Crystal  Case  Functional  Remark  Result
TS2 for Ga–As bond cleavage in Ga(OH)2(H2O)-AsH2 (GaAs cluster model) by aqueous HF2⁻  3 further explicit waters, etchant at 1 mol/L, a path on which the metal first binds the new group; at this point: H transfer  ωB97M-V/SMD//B3LYP-D4  -  Ga-As WBO (bond to leaving group) 0.79; IAO-derived charge of the gallium center 1.19 e; IAO charge q(As) of the leaving atom 0.17 e
the first intermediate in the aqueous cleavage of the Ga-As bond of Ga(OH)2(H2O)-AsH2 (a cluster model of GaAs) by H3PO4  3 further explicit waters, etchant at 1 mol/L, a path on which the metal first binds the new group; at this point: with the bond whole and a new group other than water on the metal  ωB97M-V/SMD//B3LYP-D4  -  Ga-As WBO (bond to leaving group) 1; IAO-derived charge of the gallium center 1.06 e; IAO charge q(As) of the leaving atom -0.10 e
first transition state for Ga–As bond cleavage in GaCl2(H2O)-AsH2 (GaAs cluster model) by H3PO4 in water  3 further explicit waters, etchant at 1 mol/L, a path on which the metal first binds the new group; at this point: Ga-O forms  ωB97M-V/SMD//B3LYP-D4  -  Ga-As WBO (bond to leaving group) 0.97; IAO-derived charge of the gallium center 0.73 e; IAO charge q(As) of the leaving atom -0.09 e; WBI(Ga–O, forming) 0.22
the second transition state in the aqueous oxidation of the Ga-As bond of Ga(OH)2(H2O)-AsH2 (a cluster model of GaAs) by H2O2  4 further explicit waters, etchant at 1 mol/L, multistep oxidation; at this point: 2 H transfers  ωB97M-V/SMD//B3LYP-D4  -  Ga-As WBO (bond to leaving group) 0.71; IAO-derived charge of the gallium center 1.15 e; IAO charge q(As) of the leaving atom 0.85 e
first intermediate in the aqueous oxidation of the Ga-As bond of Ga(OH)2(H2O)-AsH2 (a cluster model of GaAs) by H2O2  3 further explicit waters, etchant at 1 mol/L, multistep oxidation; at this point: with the bond whole and no new group other than water on the metal after the oxidant has split  ωB97M-V/SMD//B3LYP-D4  -  Ga-As WBO (bond to leaving group) 0.72; IAO-derived charge of the gallium center 1.17 e; IAO charge q(As) of the leaving atom 0.86 e
the intermediate in the aqueous cleavage of the Ga-As bond of Ga(OH)2(H2O)-AsH2 (a cluster model of GaAs) by HCl  3 further explicit waters, etchant at 1 mol/L, its parts already together, direct path with no adduct; at this point: with the bond whole and no new group other than water on the metal  ωB97M-V/SMD//B3LYP-D4  -  Ga-As WBO (bond to leaving group) 0.72; IAO-derived charge of the gallium center 1.19 e; IAO charge q(As) of the leaving atom 0.42 e
third transition state (TS3) in the mechanism by which H3PO4 breaks the Ga–As bond of Ga(OH)2(H2O)-AsH2 (a cluster representing GaAs) in water  6 further explicit waters, etchant at 1 mol/L, a path on which the metal first binds the new group; at this point: Ga-As breaks  ωB97M-V/SMD//B3LYP-D4  the vibrations don't confirm a saddle  Ga-As WBO (bond to leaving group) 0.21; IAO-derived charge of the gallium center 1.31 e; IAO charge q(As) of the leaving atom 0.19 e
first transition state in the aqueous cleavage of the Ga-As bond of Ga(OH)2(H2O)-AsH2 (a cluster model of GaAs) by acid hydrolysis with H3O⁺  4 further explicit waters, etchant at 1 mol/L, hydrolysis; at this point: 3 H transfers  ωB97M-V/SMD//B3LYP-D4  -  Ga-As WBO (bond to leaving group) 0.82; IAO-derived charge of the gallium center 1.16 e; IAO charge q(As) of the leaving atom 0.12 e
the first transition state in the aqueous cleavage of the Ga-As bond of GaCl2(H2O)-AsH2 (a cluster model of GaAs) by HF  3 further explicit waters, etchant at 1 mol/L, a path on which the metal first binds the new group; at this point: Ga-F forms and H transfer  ωB97M-V/SMD//B3LYP-D4  -  Ga-As WBO (bond to leaving group) 0.95; IAO-derived charge of the gallium center 0.73 e; IAO charge q(As) of the leaving atom -0.11 e; WBI(Ga–F, forming) 0.24
intermediate in the aqueous cleavage of the Ga-As bond of Ga(OH)2(H2O)-AsH2 (a cluster model of GaAs) by water  1 further explicit water, in pure water, hydrolysis; at this point: with the bond whole and no new group other than water on the metal  ωB97M-V/SMD//B3LYP-D4  -  Ga-As WBO (bond to leaving group) 0.64; IAO-derived charge of the gallium center 1.21 e; IAO charge q(As) of the leaving atom 0.37 e
the intermediate in the aqueous cleavage of the Ga-As bond of Ga(OH)2(H2O)-AsH2 (a cluster model of GaAs) by acid hydrolysis with H3O⁺  6 further explicit waters, etchant at 1 mol/L, hydrolysis; at this point: with the bond whole and no new group other than water on the metal  ωB97M-V/SMD//B3LYP-D4  -  Ga-As WBO (bond to leaving group) 0.48; IAO-derived charge of the gallium center 1.23 e; IAO charge q(As) of the leaving atom 0.31 e
second transition state in the aqueous cleavage of the Ga-As bond of GaCl2(H2O)-AsH2 (a cluster model of GaAs) by acid hydrolysis with H3O⁺  3 further explicit waters, etchant at 1 mol/L, hydrolysis; at this point: Ga-As breaks  ωB97M-V/SMD//B3LYP-D4  -  Ga-As WBO (bond to leaving group) 0.24; IAO-derived charge of the gallium center 1.01 e; IAO charge q(As) of the leaving atom 0.19 e
first transition state in the aqueous oxidation of the Ga-As bond of GaCl2(H2O)-AsH2 (a cluster model of GaAs) by Br2  3 further explicit waters, etchant at 1 mol/L, multistep oxidation; at this point: As-Br forms and Br-Br breaks  ωB97M-V/SMD//B3LYP-D4  -  Ga-As WBO (bond to leaving group) 0.96; IAO-derived charge of the gallium center 0.75 e; IAO charge q(As) of the leaving atom -0.11 e
third transition state in the aqueous oxidation of the Ga-As bond of Ga(OH)2(H2O)-AsH2 (a cluster model of GaAs) by H2O2  3 further explicit waters, etchant at 1 mol/L, multistep oxidation; at this point: Ga-O forms and Ga-As breaks  ωB97M-V/SMD//B3LYP-D4  -  Ga-As WBO (bond to leaving group) 0.60; IAO-derived charge of the gallium center 1.16 e; IAO charge q(As) of the leaving atom 0.83 e; WBI(Ga–O, forming) 0.08